LDA run on Ge3 Se3 Sn1 Te1 (space group No. 6), +1.12% shear strain between [010] and [100] (remark: doubtful: the gap is so narrow that the bands may be inverted) finished: me* = 0.18 m_0
optB88-vdW run on LuSiO (space group R-3m) finished: me* = 0.73 m_0
TASK run on C7H8Cl2O4 (space group C2) (remark: doubtful) finished: me* = 6.47 m_0
r2SCAN run on Ag2 Se1 Si1 Te2 (space group No. 36), +0.8% biaxial strain in the (100) plane finished: me* = 0.12 m_0
HSE06 run on C2 P2 Te3 (space group No. 62) finished: me* = 0.33 m_0
PBEsol run on Ag1 As1 Ba1 O4 (space group No. 112) finished: me* = 0.47 m_0
PBEsol run on Ni1 O6 S1 Sr1 (space group No. 149) finished: me* = 2.70 m_0
PBEsol run on Al3 In1 N6 Sc2 (space group No. 1) finished: me* = 0.36 m_0